Q: What does ωB97M-V//ωB97X-D3(BJ) give for gaseous Ag(CNMe) (name: (methyl isocyanide)silver)?
A: The Ag 5s share of the extra electron's orbital in the fragmented anion is 98 % and the root-mean-square radius of the extra electron's orbital in the fragmented anion is 2.3 Å.